{"formula": "Si5Ge3", "sg": "P-43m", "xc": "LDA", "ΔH_mix from the Fd3̄m end members Ge and Si [meV atom⁻¹]": 17.30}